Calculated properties

Calculations on a substitutional arsenic impurity at the oxygen site in bixbyite indium sesquioxide (charge +2, spin 1/2, about C1 symmetry, nucleus: In with 5 O at 2.09 to 2.24 Å and 1 As at 2.76 Å, 2.76 Å from the atom with the most spin) with r2SCAN on HSE06 geometries (remark: this charge is never the stable one) yield an e²Qq/h of ¹¹⁵In of 213 MHz and a spin-up minus spin-down electron count in the atom's Voronoi cell of 0.039 electrons.